Simulation summary

zinc blende chromium(II) selenide
functional: DFT (LDA)
DOS near E_F (about ±0.2 eV): 0.702 states/eV per atom
avg. Fermi velocity v_F: 4.143 10⁵ m/s
electron spin polarization in an energy window around E_F: 100 %
maximum local spin moment: 4.128 Bohr magnetons
measured: CrSe (phase not stated): ordered moment = 2.9 μB (for Cr, in the basal plane, only the component perpendicular to c; non-collinear umbrella structure, total moment is larger, neutron diffraction)